{"formula": "rhombohedral Co3RuY2", "sg": "R-3m", "xc": "PET-OMat-S (machine-learned potential)", "lowest optical phonon at the zone centre (negative if imaginary) [cm⁻¹]": 79.31}
{"formula": "monoclinic Mg5SrTe6", "sg": "C2/m", "xc": "PET-MAD-S 1.6 (machine-learned potential)", "lowest optical phonon at the zone centre (negative if imaginary) [cm⁻¹]": 55.62}
{"formula": "tetragonal Ga2CaS4", "sg": "I4/m", "xc": "PBEsol", "lowest optical phonon at the zone centre (negative if imaginary) [cm⁻¹]": -83.15}
{"formula": "inverse Heusler CuMn2Si", "xc": "SevenNet-l3i5 (machine-learned potential)", "lowest optical phonon at the zone centre (negative if imaginary) [cm⁻¹]": 121.1}
{"formula": "BaBi2O4", "sg": "R-3m", "xc": "rev-vdW-DF2", "lowest optical phonon at the zone centre (negative if imaginary) [cm⁻¹]": 39.24}
{"formula": "tetragonal TaSr2O4", "sg": "I4/mmm", "xc": "MACE-MPA-0 (machine-learned potential)", "lowest optical phonon at the zone centre (negative if imaginary) [cm⁻¹]": 73.74}
{"formula": "rhombohedral Zn3Li4", "sg": "R-3m", "case": "started as C2/m", "xc": "WC", "lowest optical phonon at the zone centre (negative if imaginary) [cm⁻¹]": 102.1}
{"formula": "rhombohedral Cd6MgS7", "sg": "R3m", "xc": "PET-OMAD-S (machine-learned potential)", "lowest optical phonon at the zone centre (negative if imaginary) [cm⁻¹]": 22.49}
{"formula": "trigonal Cu7Rh2", "sg": "P-31m", "xc": "PBEsol", "lowest optical phonon at the zone centre (negative if imaginary) [cm⁻¹]": 98.17}
{"formula": "orthorhombic Ni8Fe3Mn", "sg": "Fmmm", "xc": "PBEsol", "lowest optical phonon at the zone centre (negative if imaginary) [cm⁻¹]": 104.5}
{"formula": "rhombohedral Zn3HgS2Te2", "sg": "R3m", "xc": "Stillinger-Weber (force field)", "lowest optical phonon at the zone centre (negative if imaginary) [cm⁻¹]": 36.45}
{"formula": "orthorhombic InGa2B2As5", "sg": "Imm2", "xc": "MACE-MPA-0 (machine-learned potential)", "lowest optical phonon at the zone centre (negative if imaginary) [cm⁻¹]": 48.26}
{"formula": "orthorhombic GaBSbAs", "sg": "Pmm2", "xc": "PET-MAD-S 1.6 (machine-learned potential)", "lowest optical phonon at the zone centre (negative if imaginary) [cm⁻¹]": 103.4}
{"formula": "rhombohedral Pt2SSeTe2", "sg": "R3m", "xc": "rVV10", "lowest optical phonon at the zone centre (negative if imaginary) [cm⁻¹]": -66.52}
{"formula": "orthorhombic C2H2N2S", "sg": "Pnma", "case": "at 4 GPa", "xc": "HSE06+D3(BJ)", "lowest optical phonon at the zone centre (negative if imaginary) [cm⁻¹]": 31.13}
{"formula": "V3Cr2C2N3", "sg": "R3m", "xc": "MACE-MPA-0 (machine-learned potential)", "lowest optical phonon at the zone centre (negative if imaginary) [cm⁻¹]": -56.71}